At the PET-MAD-S 1.6+D3(BJ) (machine-learned potential) level, Bi2Ca2Ba (space group #164) shows a Hill-averaged shear modulus G_H of 18.15 GPa, a modulus of elasticity (Hill average) of 44.67 GPa, a C11 of 51.28 GPa, a C12 of 19.37 GPa, a C13 of 17.40 GPa and a C33 of 40.08 GPa.
At the HSE level, Zn4MgSeTe4 (space group #160) shows a calculated minimum vertical band gap of 1.719 eV.
According to GGA-PBEsol, BaCdO2 (space group P3121) has a Hill-averaged shear modulus G_H of 17.47 GPa, a modulus of elasticity (Hill average) of 48.66 GPa, a C11 of 105.7 GPa, a C12 of 74.96 GPa and a C13 of 57.47 GPa.
According to optB86b-vdW, InAuPt2 (space group #123) has a density of states within about 0.2 eV of the Fermi energy of 0.185 states/eV per atom and a mean magnitude of the group velocity on the Fermi surface of 5.012 10⁵ m/s.
According to GGA-PBEsol, MnCo4InGa2 (space group Pmmm) (remark: without LO-TO splitting) has a top zone-centre optical mode of 312 1/cm.
At the HSE level, TlSbF6 (thallium hexafluoroantimonate) (space group #12) shows a calculated VBM–CBM gap of 5.20 eV.
At the LDA level, Ga5In2P7 (space group #160) shows a calculated minimum vertical band gap of 0.707 eV.
According to LDA, Ag4NiAu (space group P4/mmm) has a formation enthalpy of 0.06 eV atom⁻¹.
According to r2SCAN+SOC, Ga2AlMo3Sb3 (space group #42) (-1.6% (100) biaxial strain) has a calculated VBM–CBM gap of 0.00 eV.
According to r²SCAN, Al4PSb3 (space group P-4m2) has a formation enthalpy of -0.33 eV atom⁻¹.
At the MS2 level, TiSi3C4 (space group #115) shows a calculated VBM–CBM gap of 1.32 eV.
At the r²SCAN level, MoK2Cl4Br2 (space group #139) (remark: without LO-TO splitting) shows a top zone-centre optical mode of 333 1/cm.
At the r²SCAN level, HgCdTe2 (space group #115) (periodic 1/1 multilayer) shows an atomic volume of 35.4 Å³/atom.
According to GGA-PBEsol, IrDySi3 (space group #107) has a ρ_calc of 8.693 g cm⁻³, a mean NN distance of 2.474 angstrom, an a-axis lattice constant of 4.137 angstrom, a cell parameter along the c axis of 9.797 angstrom and a mean Dy-site bond distance (CN = 17) of 3.198 angstrom.
At the GGA-PBEsol level, Ta2V4CN2 (space group C2) shows a density of states within about 0.2 eV of the Fermi energy of 0.462 states/eV per atom, a Hill-averaged shear modulus G_H of 149.0 GPa, a modulus of elasticity (Hill average) of 380.0 GPa, a ν_VRH of 0.275, an aggregate compressional wave velocity V_P of 6.979 km/s and a v_t (polycrystal) of 3.889 km/s.
According to GGA-PBEsol, Cs4Na2Li2TeSe3 (space group Fmm2) (at 3 GPa) (remark: without LO-TO splitting) has a top zone-centre optical mode of 324 1/cm.